{"compound": "SiHCl3 adsorbed on Si-terminated NbSi2(10-12) precovered with 6.5 Br per nm²", "system": "1.53 nm² cell", "method": "rev-vdW-DF2", "remark": "the surface itself rearranges", "length of the longest Cl-Si bond within the adsorbed species [Å]": 2.05, "Si-H bond length of the adsorbed species [Å]": 1.47}